Calculated properties

[DFT (r2SCAN)] MgZnO2 (Pmc2₁) with 3.12% Mo on the Mg site, 6.6×10²⁰ Mo atoms/cm³, ordered alloy, periodic array of neutral dopants, at the undoped r2SCAN lattice, site symmetry 1, no spin-orbit coupling (remark: not checked against measurements; another form is close in energy, and other methods may prefer it): shift on doping of the lowest level into which the valence band edge splits (majority spin) = -0.062 eV, spectral weight of the lowest level into which the valence band edge splits (majority spin) = 31 %, shift on doping of the second-lowest level into which the valence band edge splits (majority spin) = 0.017 eV, spectral weight of the second-lowest level into which the valence band edge splits (majority spin) = 57 %
[DFT (r2SCAN)] hexagonal GaN (P63mc) with Ca substituting for 6.25% of the Ga atoms (2.7×10²¹ cm⁻³), periodic neutral impurities, r2SCAN lattice of the undoped host, spin-orbit coupling neglected (remark: not checked against measurements; the valence band edge is ill-defined): shift on doping of the lowest level into which the valence band edge splits (minority spin) = -0.093 eV, spectral weight of the lowest level into which the valence band edge splits (minority spin) = 63 %, shift on doping of the second-lowest level into which the valence band edge splits (minority spin) = 0.343 eV, spectral weight of the second-lowest level into which the valence band edge splits (minority spin) = 29 %
[HSE06 on r²SCAN geometries] MgZnO2 in space group Pmc2₁ doped to 2.6×10²¹ cm⁻³ with Sn on the Mg sublattice (12.5% of sites), ordered alloy, periodic dopants in charge state q = 0, undoped lattice parameters from r2SCAN, w/o SOC (remark: not checked against measurements; the host is distorted throughout the cell): shift on doping of the lowest level into which the valence band edge splits = -0.280 eV, spectral weight of the lowest level into which the valence band edge splits = 39 %, shift on doping of the second-lowest level into which the valence band edge splits = 0.114 eV, spectral weight of the second-lowest level into which the valence band edge splits = 42 %